Computed values

Bi1 La3 O7 (No. 63) | AMSET without the carriers' screening of phonons (r2SCAN's bands fitted to HSE06's, with spin-orbit coupling) | p-type carrier mobility at 900 K computed with AMSET: 0.0 cm²/(V s) | AMSET-calculated p-type power factor maximized over carrier concentration at 900 K: 1.2 μW/(cm K²) | S (AMSET, p = 10¹⁹ cm⁻³, T = 900 K): 560 μV K⁻¹ | p-type zT_max at 900 K for an assumed κ_lat: 0.10 | hole drift mobility along the second-best axis at T = 900 K from AMSET: 0.0 cm²/(V s) | polar optical phonon scattering rate of holes in the pure crystal at 900 K: 1304.6 per ps
Al1 Au1 S2 (No. 122) | DFT-HSE06 | calculated energy band gap: 1.91 eV